Calculated properties

insertion of SiH(NH2) into the H3Sn–I bond by OrbMol (a learned potential, on PBE0 structures) => prereactive complex binding energy 16.54 kJ mol⁻¹, ΔE‡ for insertion -0.62 kJ mol⁻¹, reaction energy E_rxn -140.45 kJ mol⁻¹